When O vacancy near the amorphous HfO<sub>2</sub>/amorphous InGaZn<sub>4</sub>O<sub>7</sub> interface (mixed Ga/Zn coordination (1 Ga, 3 Zn), 2.9 Å inside a-InGaZn<sub>4</sub>O<sub>7</sub> from interface 2) is calculated with TASK (remark: one site in one model; shallow levels aren't counted; a lower structure may be missing), the stable charge across the gap of amorphous InGaZn4O7 is 2 e.